Simulation summary

MgZn3Se4 (P-43m) was studied in r2SCAN, where its lowest optical phonon frequency at Γ (imaginary shown as negative) equals 73.72 cm⁻¹.